Calculations on the band of the N-H stretch of NH bonded to C and two Mo (one mode per cell) at the reacting site after the step aniline → NHPh* + H* (aniline dissociates at a bond to H) on clean (110) surface of molybdenum (1.1 nm² cell) with r2SCAN+rVV10 (remark: not checked against measurements; the product may have lower forms) yield an infrared intensity I⊥ (per cell, field perpendicular to the surface plane) of 0.7 km/mol. Calculations on Li and Hf co-doped wurtzite AlN (12.5% and 25% of cation sites, respectively) (stress-free, one quasi-random Al30Hf12Li6N48 cell, uniform polarization reversal through the layered hexagonal structure) with HSE06 on r2SCAN+rVV10 geometries (remark: not checked against measurements) yield a switching barrier Eb of 38.1 meV per formula unit. With PBEsol at r2SCAN's lattice, we obtain for carbon replacing oxygen paired with lanthanum replacing hafnium in hafnium oxide (Pca2₁) (charge +1, at a 4-fold site of O, C1 symmetry, local vibrational mode: the only one) (remark: its lab check passed, but had no case like this) a harmonic wavenumber ν̃ of 872 1/cm. With r2SCAN + T-matrix, we obtain for oxygen replacing phosphorus in zinc-blende aluminum phosphide (charge -1, O relaxed off the site) (remark: not checked against measurements; the defect's scattering is probably a little low; a charged defect's resonance can depend on the cell's size) a lowest frequency of resonant phonon scattering, identified from phase shifts, sharp or broad of 6.5 THz. With r2SCAN ΔSCF on r2SCAN+rVV10 geometries, we obtain for a C atom (in C8H19O3Ti; bonded to O and 3 C; one of 2 alike) of the adsorbed product of the step O-Ti(OtBu)3* + H2O → O-Ti(OH)(OtBu)2* + tBuOH (earlier: Ti(OtBu)4 binds at O-H and loses OtBu as tBuOH) on hydroxylated anatase TiO₂(001) surface (4.7 terminal OH/nm²) (coverage 0.78 per nm²) (remark: not checked against measurements; the real surface's full reconstruction is left out; the product may have lower forms) a core-level C 1s binding-energy shift (relative to C bonded to O and 3 C in gaseous Ti(OtBu)4) of 0.18 eV, an initial-state part of the C 1s shift (relative to C bonded to O and 3 C in gaseous Ti(OtBu)4) of 1.02 eV and a final-state (screening) part of the C 1s shift (relative to C bonded to O and 3 C in gaseous Ti(OtBu)4) of -0.84 eV. Calculations on a surface N atom (bonded to 3 Al, and to Ti of the adsorbate; level with the adsorbate-free surface's top heavy atom) beside the adsorbed product of the step Ti(NMe2)4 → Ti(NMe2)3* + NMe2* on bare AlN(10-10) (coverage 1.08 per nm²) with r2SCAN on r2SCAN+rVV10 geometries (remark: the product may have lower forms) yield a ground-state Bader charge of N of -2.13 e and a final-state partial charge on N from Bader analysis, including the charge of the core hole of -1.66 e. Calculations on a surface Al atom (bonded to 8 Al, and to F of the adsorbate; 0.1 Å above the adsorbate-free surface's top heavy atom) beside the adsorbed product of the step WF5* → WF4* + F* (earlier: WF6 dissociates at its bond to F) on clean (111) surface of aluminum (coverage 0.91 per nm²) with r2SCAN+rVV10 (remark: not fully relaxed in its magnetic state; may be in another magnetic state; the product may have lower forms) yield a shortest Al–Al bond length of 2.77 Å, an upper end of the Al–Al bond-length range of 2.92 Å and a bond length between surface Al and adsorbate F of 1.95 Å. Calculations on the reaction O-WCl4* + Si2H6 → O-WHCl3* + SiH2(SiH3)Cl (ligand swap with a co-reactant; following O-H* + WCl5 → O-WCl4* + HCl; the grafted W is bonded to one O and one OH of the surface) on α-cristobalite SiO2(101) with 4.9 single silanols per nm² (1.63 nm² cell) with rev-vdW-DF2//r2SCAN+rVV10 (remark: not checked against measurements; the reference surface relaxed to a lower form) yield a surface reaction barrier from the adsorbed reactant, E_act of 0.90 eV, an apparent activation energy (TS relative to the separated reactants) of 0.56 eV, an Ea,rev (from adsorbed products) of 0.66 eV and an overall kinetic barrier for reaction and desorption (largest cumulative climb between any state and a later one) of 0.90 eV.